## regular C-C bond with added H and OH near the interface of SiO2 on the polar faces of 4H-SiC (model 4), d = 1.1 Å into 4H-SiC, interface 1: SiO2/Si-face 4H-SiC(0001)
r2SCAN results
remark: one site in one model; shallow levels aren't counted; a lower structure may be missing; the passivant doesn't stay bonded at the defect; the defect moves or rebonds away from this site; a nearby site is lower; a lower state of another sort isn't counted; its depth differs with its charge
thermodynamically stable charge state with E_F at the 4H-SiC valence band maximum: 2 e
stable charge state at the CBM of 4H-SiC: -2 e